La2TeSeS (P2/m); HSE06+D3(BJ); CBM effective mass: 0.46 m_e
Ag2CuRbTeSe (Cm, #8); r2SCAN; CBM effective mass: 0.46 m_e
ReAlSn (I4mm); SOGGA (remark: doubtful: the gap is so narrow that the bands may be inverted); CBM effective mass: 0.39 m_e
Lu4S4TeSe (C2/m, #12); PBEsol; CBM effective mass: 0.33 m_e
BaV2F6 (P-31m); TM (remark: not the ground state); CBM effective mass: 0.58 m_e
NbCaNO2 (P4mm, #99); LDA; CBM effective mass: 0.58 m_e
In2AlGaSbAs3 (Cm); r2SCAN (remark: doubtful: the gap is so narrow that the bands may be inverted); CBM effective mass: 0.03 m_e
Al2InScN4 (R3m, #160); PBEsol; CBM effective mass: 0.57 m_e
SnAg2MgS4 (I-42m, #121); vdW-DF2 (remark: doubtful: the gap is so narrow that the bands may be inverted); CBM effective mass: 0.09 m_e
Ti2BaSrN4 (P4mm, #99); PBEsol (remark: doubtful); CBM effective mass: 0.22 m_e
GaIn2As2Sb (Cm, #8); AK13 (remark: doubtful: the gap is so narrow that the bands may be inverted); CBM effective mass: 0.03 m_e
In2Ga3P4Sb (Cm); r2SCAN; CBM effective mass: 0.08 m_e
CdMg3ZnS2Te3 (Cm); PBEsol; CBM effective mass: 0.16 m_e
InMgAgS3 (Cm, #8); optB88-vdW+U; CBM effective mass: 0.16 m_e
Y4Ca2SO7 (R3m, #160); r2SCAN+D3(BJ)-ATM; CBM effective mass: 0.74 m_e
PNSe (I212121); LDA; CBM effective mass: 0.73 m_e
BaSeS (Cmcm, #63); vdW-DF3-opt1; CBM effective mass: 0.57 m_e
SnZn2Se4 (P-42m, #111); OFR2; CBM effective mass: 0.13 m_e
Pb3SnSSe3 (Pmm2, #25); r2SCAN (remark: doubtful); CBM effective mass: 0.18 m_e
CaIn2PbBr6 (R3); HLE17; CBM effective mass: 2.16 m_e
YIn2Sc2N5 (R3m, #160); PBEsol; CBM effective mass: 0.55 m_e
TiSiO4 (P2/c); BEEF-vdW; CBM effective mass: 1.75 m_e
Pt2P3N (P2_1, #4); optB86b-vdW (remark: doubtful: the gap is so narrow that the bands may be inverted); CBM effective mass: 0.46 m_e
FrCsPb2F6 (Fm-3m); r2SCAN; CBM effective mass: 0.43 m_e